{"compound": "V_O–H pair near the orthorhombic Hf₀.₅Zr₀.₅O₂(100)/amorphous SiO₂ heterointerface", "system": "1.8 Å beyond interface 1, inside orthorhombic Hf₀.₅Zr₀.₅O₂", "method": "TASK", "remark": "one site in one model; the same calculation in HSE06 missed its lab check", "thermodynamic transition level (+1/-1) with respect to the valence band maximum of orthorhombic Hf₀.₅Zr₀.₅O₂ [eV]": 4.32}
{"compound": "V_O–Cl pair near the orthorhombic Hf₀.₅Zr₀.₅O₂(100)/amorphous Al₂O₃ heterointerface", "system": "distance from interface 1 into the amorphous Al₂O₃: 0.0 Å", "method": "TASK", "remark": "one site in one model; one charge is only metastable; involves a charge at which the stack's own anions bond to each other; the same calculation in HSE06 missed its lab check", "thermodynamic transition level (+3/+2) with respect to the valence band maximum of orthorhombic Hf₀.₅Zr₀.₅O₂ [eV]": -0.35}